Simulation summary

Task: estimate the harmonic transition-state theory on rev-vdW-DF2 result for the reaction SiH3CH3* → SiH2CH3* + H* on Si-terminated tetragonal MoSi2(112) precovered with 16.9 F per nm² (1.24 nm² cell) (remark: this method missed its lab check on clean surfaces' barriers; the surface itself rearranges; the layer has a lower arrangement that the search missed; the layer rearranges into a higher form than its reference, and a lower one may exist; may include a further rebuilding of the surface; only an estimate, as no saddle converged).
Answer: log10 of the forward rate coefficient in s⁻¹ at 200 °C -4.8, log10 of the forward rate coefficient in s⁻¹ at 300 °C -2.0 and log10 of the forward rate coefficient in s⁻¹ at 400 °C -0.1

Q: What does PW6B95-D3(BJ)//ωB97X-D3(BJ) give for the reactant complex of the gas-phase protolysis Ga(CH3)3 + (CH3)3CNH2 → Ga((CH3)3CNH)(CH3)2 + CH4 (singlet) (remark: not checked against measurements)?
A: The H(298 K) − ΣH(free reactants, 298 K) is -76.1 kJ/mol.

Task: estimate the LC-ωPBE result for an As dangling bond backed by two Ga and one As, near the Al2O3/As-terminated GaAs(001) interface (1.6 Å into the GaAs from interface 2, the lower As-terminated (001) face of GaAs against Al2O3, total charge 0, reaction: As• + NH3 → As-NH2 + H) (remark: one path at one site in one model; the released atom ends up bonded, not free; an end point may not be fully relaxed; more than one step, with one saddle converged; not checked against measurements).
Answer: activation energy for the reverse reaction, Ea,r 1.33 eV

Task: estimate the r²SCAN result for Ru [Fm-3m] (in tension along [211], other stresses relaxed) (remark: not checked against measurements; approximate; only a few wavevectors were tested).
Answer: true stress at the onset of the first instability (soft phonon mode) 22.0 GPa and tensile engineering strain at first instability 5.0 %

Q: What does LAK ΔSCF on r2SCAN geometries give for a Zn atom (neighbours O at 1.94, 2.04 and 2.05 Å; H at 1.61 Å; nearest metal Zn at 3.05 Å; 1.61 Å from the defect) at two interstitial H from a split H2 (charge 0; as one H on metal and a hydroxyl; the metals nearest to either H are Zn at 1.6 Å, Zn at 2.4 Å, Zn at 2.4 Å, Zn at 2.5 Å and In at 2.6 Å) in amorphous oxide of In and Zn in the atomic ratio 1:2 (remark: not checked against measurements; a learned potential made the glass)?
A: The Zn 2p chemical shift in binding energy, referenced to the average of all Zn sites in the defect-free film is -0.24 eV.

Task: estimate the r2SCAN+rVV10 result for the reaction H2O(g) → O(surface) + H2(g) on GaAs(110) + 8.9 O/nm² (adsorbed on the bare surface) (1.35 nm² cell) (remark: this method missed its lab check on metals; a rebuilt layer, which a real surface needn't reach).
Answer: coverage-averaged reaction energy, 0 → this coverage -0.10 eV

Q: What does GGA-PBEsol give for (Nd, Al) co-substituted perovskite BaTiO3 (3 Nd on Ba sites and 3 Al on Ti sites per 8 formula units) (one quasi-random cell, stress-free, space group P1, pseudocubic axes a ≤ b ≤ c) (remark: the same calculation in PBEsol on the r2SCAN+rVV10 structure missed its lab check)?
A: The high-frequency dielectric constant along a is 5.65, the high-frequency dielectric constant along b is 5.75 and the ε∞ along c is 5.73.

Q: What does r²SCAN give for Sn on Hf's site next to interstitial Li in monoclinic HfO2 [P21/c] (net spin 0 μB at charge +1 and 1 μB at charge 0) (remark: one charge is never the lowest (negative U); the host also self-traps holes; from an extrapolated curve; such barriers missed their lab check, and real ones can be far lower)?
A: The activation barrier for capture of a hole at charge 0, Marcus model is 1.53 eV.

Q: What does ωB97X-D3(BJ) give for the gas-phase ligand exchange PtH(MeCp)(CH3)2 + AlH3 → PtH2(MeCp)(CH3) + AlH2(CH3)?
A: The newly formed Pt–H bond distance in product 1 is 1.55 Å, the Mayer bond order of the new Pt-H bond in the first product is 0.87, the net atomic charge of Pt in the first product by Hirshfeld partitioning is 0.34 e, the r(Al–C) for the bond formed in the second product is 1.95 Å, the BO_Mayer(Al–C) of the new bond in product 2 is 1.07 and the Hirshfeld charge on Al in the second product is 0.52 e.

Task: estimate the r²SCAN result for a free-standing 0.68 nm thick (112) film of NbAs [I41md] (6 atomic layers, unlike faces with the top one Nb-terminated, with 3.2 F atoms/nm² adsorbed in an ordered layer on the top face) (remark: magnetic here, unlike the bulk, perhaps spuriously).
Answer: relaxed d_1,2 (top layer = 1) 0.128 Å, relaxed d_2,3 (top layer = 1) 2.029 Å and relaxed d_3,4 (top layer = 1) 0.367 Å

Q: What does r2SCAN+rVV10 with HSE06 band edges + a hydrogenic model with r2SCAN's band mass give for a substitutional Br impurity at the Se site in rock-salt lead selenide (remark: spin-orbit coupling matters here, and is left out; this method missed its lab check)?
A: The (+/0) defect level above the top of the valence band is 0.72 eV and the donor ionization energy (+/0) is 0.00 eV.

Task: estimate the binary-encounter-Bethe (BEB) theory on G0W0 levels//ωB97X-D3(BJ) result for gaseous TeO2 (name: tellurium dioxide) (remark: not checked against measurements).
Answer: electron energy at the ionization cross section maximum 80 eV

Q: What does RPBE//r2SCAN+rVV10 give for the removal of one surface atom as SiCl(g) on (11-20) face of 4H-SiC, initially bare, after uptake of 7.5 Cl per square nanometre (1.07 nm² cell) (remark: not checked against measurements; an upper bound)?
A: The energy required for removal at the least strongly held site found, any ligands being taken from the surface is 2.47 eV.

Task: estimate the ωB97M-V//r2SCAN+rVV10 result for the ligand transfer F* + AlH(CH3)2 → H* + AlF(CH3)2, which hands H to a top Ga atom (originally bonded to 5 F) on (01-12) GaF3 at the fivefold site (2.01 nm² cell) (remark: r2SCAN+rVV10 missed its lab check on barriers; a barrierless path may exist; a higher saddle may lie on the way; a lower path may exist; the saddle covers only a later part of the step; the saddle covers only part of the step; the saddle may be that of another motion).
Answer: backward barrier from the adsorbed product state 0.43 eV

Q: What does r2SCAN on HSE06 geometries give for a substitutional Os impurity at the Al site in wurtzite aluminum nitride [P6_3mc] (charge 0, spin 1/2, about Cs symmetry, nucleus: Al with 4 N at 1.89 to 1.92 Å, 3.3 Å from the atom with the most spin, mean of 2 alike) (remark: the isotropic part lacks core polarization)?
A: The a_iso(²⁷Al) is 6.80 MHz and the ²⁷Al anisotropic hyperfine constant b (A∥ = a + 2b) is 0.62 MHz.

Q: What does r2SCAN+rVV10 give for HfO2 in the antipolar Pbca structure with a cation-site Ti doping level of 12.5% (clamped to the polar phase's (001) plane at +2% biaxial strain, in its own lowest orientation, one quasi-random Hf28Ti4O64 cell) (remark: not checked against measurements)?
A: The short lattice constant of the pseudocubic cell is 4.879 Å, the intermediate axis length of the pseudocubic unit cell is 5.077 Å and the longest pseudocubic lattice parameter is 5.316 Å.

Q: What does GGA-PBEsol give for substitutional Ru on Al sites at the RuAl(110)/O-terminated α-quartz SiO2(0001) coincidence interface (one antisite atom per 1.26 nm², matched at 10:6 surface cells, rotated by 0°, SiO2 strained by 1.1% and -1%) (remark: the same calculation in r2SCAN missed its lab check; an idealized interface, with no sites tried inside the SiO2; the partner has distorted; the interface was relaxed in a higher electronic state; the conductor would break within itself first; the fracture surfaces are metastable; the bare oxygen-rich face may have a lower form)?
A: The ΔW_sep per antisite (Rice–Wang), antisite on the RuAl fracture surface, negative if embrittling is -0.48 eV.

Q: What does ωB97X-D3(BJ) give for the gas-phase protolysis TiBr4 + CH3CH2OH → Ti(CH3CH2O)Br3 + HBr?
A: The activation entropy ΔS‡ at 298 K and 1 bar for the singlet pathway from isolated reactants is -157.3 J/(mol K) and the change in zero-point energy on going from the free reactants to the singlet transition state is -11.6 kJ/mol.

Task: estimate the r2SCAN+rVV10 result for an F atom (in F2S, which has no bond to the surface; bonded to S; one of 2 alike) of reacted SF4 (split into F2S (with no bond to the surface) and 2 × F (on Si)) on (2×1)-reconstructed Si(100) surface with one Si–OH and one Si–H per dimer, all Si–OH on the same side of the row (coverage 0.85 per nm²) (remark: the surface is metastable, as it has a lower form; other products may be lower).
Answer: interatomic distance between bonded F and S atoms 1.60 Å and z − z(top heavy atom of the adsorbate-free surface) 3.3 Å

Q: What does transition-state theory with Eckart tunneling on CCSD(T)//ωB97X-D3(BJ) give for the gas-phase ligand exchange SiH2Cl2 + SiH4 → 2 SiH3Cl (remark: not checked against measurements)?
A: The log10 k_HPL at 100 °C (k in cm³/molecule/s) is -39.1, the log10 k_HPL at 200 °C (k in cm³/molecule/s) is -33.5, the log10 k_HPL at 300 °C (k in cm³/molecule/s) is -29.8 and the log10 k_HPL at 400 °C (k in cm³/molecule/s) is -27.1.

Task: estimate the harmonic transition-state theory on RPBE//rev-vdW-DF2 result for SiH3CH3* → CH3* + SiH3* on Si-terminated Mo5Si3(110) (remark: it probably has a faster way to split).
Answer: log10 of the forward rate coefficient in s⁻¹ at 200 °C -7.8, log10 of the forward rate coefficient in s⁻¹ at 300 °C -4.3, log10 of the forward rate coefficient in s⁻¹ at 400 °C -1.8, common logarithm of the rate constant of the back reaction in s⁻¹ per site, at 300 °C and unit coverages -4.4 and log10 of the reaction probability per incident gas molecule at 300 °C -16.8

Task: estimate the GGA-PBEsol result for polar orthorhombic (Pca21) HfO2 with uncompensated vacancies on 3.12% of the O sites ((111) film at 0% biaxial strain, Hf32O62 cell, lowest unconstrained path found for polarization reversal in 32 formula units) (remark: not checked against measurements; a path that begins at a vacancy wasn't tried).
Answer: ferroelectric switching barrier 49.7 meV per formula unit

Q: What does r2SCAN+rVV10//rev-vdW-DF2 give for the reaction Ni(dmap)2* → Ni(dmap)* + dmap* on Al/Ni-terminated NiAl(110) precovered with 11.0 H per nm² (1.64 nm² cell, dmap: 1-dimethylamino-2-propoxide) (remark: the same calculation in rev-vdW-DF2 missed its lab check on clean surfaces' barriers; the barrier may be far too high, as the path may not begin at the reactant's lowest pose; the saddle has no imaginary mode on a rigid slab; the surface itself rearranges; a lower path may have been missed; DFT didn't follow the whole path)?
A: The Ea from the adsorbed reactant is 1.22 eV.

Q: What does HSE06 on r2SCAN geometries give for an O atom (bonded to 4 In; 3.12 Å from the defect) at an O vacancy holding two H (charge 0; as two H on metals; the missing O was bonded to 4 In; nearest metals In at 2.1 Å, In at 2.2 Å, In at 2.4 Å, In at 2.9 Å and In at 3.9 Å) in amorphous In2O3 (remark: such values missed their lab check; a learned potential made the glass)?
A: The ¹⁷O quadrupole coupling constant (C_Q) is 3.88 MHz.

Task: estimate the optB88-vdW//rev-vdW-DF2 result for the transfer of one iodine atom from AlI3* to the surface, leaving AlI2*, on IrAl(110) (Al/Ir-terminated, 2.9 preadsorbed PF3/nm²) (1.02 nm² cell) (remark: the same calculation in rev-vdW-DF2 missed its lab check on clean surfaces' barriers; the saddle has no imaginary mode on a rigid slab; the layer rearranges into a higher form than its reference, and a lower one may exist).
Answer: apparent activation energy relative to the gas-phase reactant -2.62 eV and difference in gas-referenced transition-state energy between the covered and clean surfaces (covered − clean) 0.51 eV

Task: estimate the r2SCAN-D4/SMD//B3LYP-D4 result for the scission of the B–O bond in the borosilicate glass model cluster B(OH)2-OSi(OH)3 by aqueous OH⁻ (1 further explicit water, etchant at 1 mol/L, associative path) (remark: this method missed its lab check; with so few waters the separated reactants lie too high, so the etchant seems too reactive).
Answer: Gibbs free energy of association of the separated reactants into the reactant complex at 25 °C -50.1 kJ/mol, Gibbs activation energy ΔG‡ of TS1 measured from the separate reactants (2 H transfers with formation of the B-O bond, 25 °C) -19.9 kJ/mol, free energy ΔG of the reaction intermediate referenced to infinitely separated reactants (adduct, 25 °C) -53.4 kJ/mol, G(TS2) − G(separated reactants) for the B–O bond-breaking step at 25 °C -7.0 kJ/mol and relative free energy of the product complex (PC) at 25 °C, with the sum of the isolated reactants set to zero -51.5 kJ/mol

Task: estimate the DLPNO-CCSD(T)/CBS//B3LYP-D4 plus ωB97M-V/SMD solvation result for aqueous-phase rupture of the Si–H bond of SiF3-H by the HF2⁻ anion, with the NH4⁺ cation (3 further explicit waters, etchant at 1 mol/L, its parts already together, associative path) (remark: this method missed its lab check).
Answer: Gibbs free energy of association of the separated reactants into the reactant complex at 25 °C 37.0 kJ/mol, G(first intermediate, adduct) − G(separated reactants) at 25 °C 21.6 kJ/mol, free energy of the second transition state (formation of the Si–F bond) relative to the isolated reactants at 25 °C 28.8 kJ/mol, ΔG of the second intermediate vs. separated reactants (adduct, 25 °C) 8.6 kJ/mol, Gibbs free energy change for forming the third intermediate (adduct) from the isolated reactants at 25 °C -16.5 kJ/mol and relative Gibbs energy of transition state 4 with respect to the separated reactants, Si-F bond forming and H transfer, at 25 °C 10.4 kJ/mol

Task: estimate the HSE result for the Mg–vacancy complex (Mg_Ga–V_P) in cubic gallium phosphide (in its lowest form at each charge) (remark: not checked against measurements).
Answer: CTL (-1/-2) referenced to the valence band edge, cell volume changed hydrostatically by -1.5% 1.594 eV, CTL (-1/-2) referenced to the valence band edge, cell volume changed hydrostatically by +1.5% 1.636 eV, thermodynamic transition level -1/-2 above the valence band edge for -2% biaxial strain on (001), in the most stable defect orientation 1.367 eV, thermodynamic transition level -1/-2 above the valence band edge for +2% biaxial strain on (001), in the most stable defect orientation 1.447 eV, ε(-1/-2) − E_VBM for the lowest-energy orientation under [110] uniaxial stress at -1% strain 1.508 eV and ε(-1/-2) − E_VBM for the lowest-energy orientation under [110] uniaxial stress at +1% strain 1.568 eV

Q: What does PBEsol ΔSCF on r2SCAN geometries give for the Ti–Zn complex (Ti_Ga–Zn_Ga) in monoclinic gallium oxide (charge 0, on the Ga site with 6 O at 1.94 to 2.07 Å, atom: Zn with 6 O at 1.98 to 2.26 Å, part of the defect) (remark: such values missed their lab check, which had only other elements)?
A: The Zn 2p core-level shift with respect to Zn_Ga in the -1 charge state is 0.61 eV.

Task: estimate the harmonic transition-state theory on r2SCAN+rVV10//rev-vdW-DF2 result for the dissociation of adsorbed SiF4 into adsorbed SiF3 and F on the Co/Si-terminated CoSi2(110) surface (remark: the same calculation in rev-vdW-DF2 missed its lab check on barriers).
Answer: log10 of the forward rate coefficient in s⁻¹ at 200 °C 2.9, log10 of the forward rate coefficient in s⁻¹ at 300 °C 4.4, log10 of the forward rate coefficient in s⁻¹ at 400 °C 5.5, common logarithm of the rate constant of the back reaction in s⁻¹ per site, at 300 °C and unit coverages 0.5 and log10 of the reaction probability per incident gas molecule at 300 °C -8.0

Q: What does r²SCAN give for migration of the C interstitial in tantalum nitride (TaN) [P-62m] (at rest C takes a site of N and pushes that atom out) (remark: not checked against measurements; the lowest interstitial has a host atom off its site, which may take a high barrier to reach; in the undisturbed crystal it would dissolve less, bind to vacancies much more strongly and perhaps move faster; a lower path may have been missed; reaching this path from the most stable site may cost more)?
A: The diffusion barrier along [001] without ZPE correction is 4.81 eV and the zero-point-corrected activation energy for migration in the [001] direction is 4.81 eV.

Q: What does r²SCAN give for a substitutional Nb impurity at the Mg site in ordered Mg0.25Zn0.75Se [P-43m] (an ordered alloy)?
A: The shortest Nb–Se bond length, q = +3 is 2.43 Å, the Nb off-site displacement, q = +3 is 0.02 Å, the shortest Nb–Se bond length, q = +2 is 2.49 Å, the Nb off-site displacement, q = +2 is 0.01 Å, the shortest Nb–Se bond length, q = +1 is 2.55 Å and the Nb off-site displacement, q = +1 is 0.01 Å.